According to scalar-relativistic Hartree-Fock, an isolated pair of neutral O and W atoms (lowest electronic state found, spin-unrestricted) (remark: unlike r2SCAN's) has a net number of unpaired spins (0.7 Å apart) of 2, a net number of unpaired spins (1 Å apart) of 2, a net number of unpaired spins (1.1 Å apart) of 2, a net number of unpaired spins (1.2 Å apart) of 2, a net number of unpaired spins (1.3 Å apart) of 2 and a net number of unpaired spins (1.4 Å apart) of 2. At the r2SCAN+rVV10 level, P42/nmc tetragonal ZrO₂ containing 6.25% gadolinium and 6.25% tantalum on the metal sites (stress-free, one quasi-random Zr28Gd2Ta2O64 cell) (remark: not checked against measurements; 4f levels left out) shows a computed band gap (counting any defect levels) of 4.36 eV. According to ωB97M-V//r2SCAN+rVV10, the reaction O-H* + O-SiHCl2* → (O)2SiHCl* + HCl (later ligand exchange; following O-H* + SiHCl3 → O-SiHCl2* + HCl; the grafted Si is bonded to one O of the surface) on a-InGaZnO₄ with 6.9 OH/nm² (1.16 nm² cell) (remark: r2SCAN+rVV10 missed its lab check on barriers; may be largely strain; one patch of a glass that a learned potential made; the saddle covers only part of the step) has an activation barrier of 0.61 eV and a reverse barrier (from the adsorbed products) of 0.77 eV. At the HSE06 ΔSCF on r2SCAN geometries level, a Ga atom (neighbours O at 1.82, 1.83, 1.87 and 1.89 Å; nearest metal Zn at 2.93 Å) in amorphous In-Ga-Zn oxide (In:Ga:Zn = 5:1:6) (defect-free, quenched sample 1) (remark: not checked against measurements; a learned potential made the glass) shows a core-level Ga 2p binding-energy shift (relative to its element's mean in the defect-free film) of 0.15 eV. At the r2SCAN+rVV10 level, the etch step (*Ge)3GeCl + Cl2(g) → (*Ge)2GeCl2 + *GeCl (Cl2 breaking the Ge-Ge back bond) on Ge(111) whose top-layer Ge atoms each carry one Cl (1.25 nm² cell) (remark: not checked against measurements) shows an adsorption energy before reaction (negative if bound) of -0.17 eV. At the HSE06 on r2SCAN geometries level, an In atom (bonded to 6 O; 3.24 Å from the defect) at interstitial H (charge -1; as H on metal; nearest metals In at 1.9 Å, In at 1.9 Å, In at 2.1 Å, In at 3.0 Å and In at 3.2 Å) in a-InZnO (In:Zn = 5:1) (remark: such values missed their lab check, which had only other elements; a learned potential made the glass; usually not the lowest form at this charge; the sign means little, as η is near 1) shows a quadrupole coupling C_Q of ¹¹⁵In of 196 MHz. At the transition-state theory on HSE06-D3(BJ)//r2SCAN+rVV10 level, the etch step (*Ge)(*Si)Si(OH)2 + H2O(g) → (*Ge)Si(OH)3 + *SiH (H2O breaking the Si-Si back bond; once the site has reacted with 1 H2O) on (2×1) Si₀.₅Ge₀.₅(100) with one hydrogen atom chemisorbed on each atom of the surface dimers (at the Si that starts bonded to O at 1.64, O at 1.65, Si at 2.36 and Ge at 2.41 Å, whose 2.36 Å bond breaks, 1.22 nm² cell) (remark: r2SCAN+rVV10 missed its lab check on barriers; one random arrangement of the alloy) shows a log10 of the rate of crossing the barrier in s⁻¹ (from the gas at 1 Torr, per free site, 25 °C) of -13.2, a log10 of the rate of crossing the barrier in s⁻¹ (from the gas at 1 Torr, per free site, 250 °C) of -6.8, a log10 of the rate of crossing the barrier in s⁻¹ (from the gas at 1 Torr, per free site, 600 °C) of -3.3, a log10 of the rate constant of crossing the barrier in s⁻¹ (from the adsorbed state, 25 °C) of -9.7, a log10 of the rate constant of crossing the barrier in s⁻¹ (from the adsorbed state, 250 °C) of -0.5 and a log10 of the rate constant of crossing the barrier in s⁻¹ (from the adsorbed state, 600 °C) of 4.4. According to DFT-r2SCAN, an O atom (neighbours Ga at 1.91 Å (which has 5 O), In at 2.09 Å (5 O), In at 2.35 Å (6 O), In at 2.40 Å (6 O); 2.88 Å from the defect) at an O vacancy (charge +2; the missing O was bonded to 2 In and 1 Ga; nearest metals In at 2.1 Å, Ga at 2.4 Å, In at 2.8 Å, In at 3.1 Å and In at 3.5 Å) in a-InGaO (In:Ga = 3:1) (remark: not checked against measurements; a learned potential made the glass; includes a lasting rearrangement of the glass; without the cell's charged background, about 0.2 eV higher per unit of positive charge; with the core hole its sign may differ) has an initial-state O 1s binding-energy shift (relative to its element's mean in the defect-free film) of 0.20 eV and an initial-state O 1s binding-energy shift (relative to the same atom without the defect) of 0.67 eV. At the HSE06 ΔSCF on r2SCAN+rVV10 geometries level, a Xe atom (no bond to the surface) of reacted XeF2 (split into Xe (with no bond to the surface), F (on Si) and HF (with H from the slab, with no bond to the surface)) on Si(111), with one H on each top Si atom (coverage 0.87 per nm²) (remark: not checked against measurements; other products may be lower) shows a core-level Xe 3d5/2 binding-energy shift (relative to Xe bonded to 2 F in gaseous XeF2) of -4.70 eV. At the DFT-HSE06 level, an iron-for-hafnium substitution in monoclinic ordered Hf₀.₅Zr₀.₅O₂ (Pc) (polar orthorhombic phase, Hf and Zr in alternate (001) planes, charge -1, spin 5/2, about C1 symmetry, nucleus: Zr with 7 O at 2.02 to 2.29 Å, 3.59 Å from the atom with the most spin) shows a net spin on the atom (in its Voronoi cell) of 0.007 electrons, a net s spin on the atom (in its PAW sphere) of 0.002 electrons, a net p spin on the atom (in its PAW sphere) of 0.001 electrons and a net d spin on the atom (in its PAW sphere) of 0.005 electrons. According to HSE06 on r2SCAN geometries, an H atom (neighbours In at 1.74 Å (which has 4 O); nearest O at 2.84 and 2.90 Å) at an O vacancy holding one H (charge +1; as H on metal; the missing O was bonded to 1 In and 2 Ga; nearest metals In at 1.9 Å, Ga at 2.4 Å, Ga at 2.7 Å, Zn at 3.2 Å and Zn at 3.3 Å) in amorphous phase of In-Ga-Zn-O with 2:1:1 cation stoichiometry (remark: such values missed their lab check, which had only other elements; a learned potential made the glass) has a quadrupole coupling C_Q of ²H of 0.065 MHz and a field-gradient asymmetry η of 0.10. According to ωB97M-V/SMD//B3LYP-D4, the aqueous oxidation of the Si-H bond of Si(OSiH3)(SiH3)2-H (a cluster model of silicon's native oxide) by H2O2 (3 further explicit waters, etchant at 1 mol/L, multistep oxidation) (remark: this method missed its lab check; in ωB97M-V/SMD it lies below a neighboring minimum, so is no barrier from that side) has a Gibbs energy of the first transition state relative to the separated reactants (Si-O forms and 2 H transfers, 25 °C) of 73.9 kJ/mol.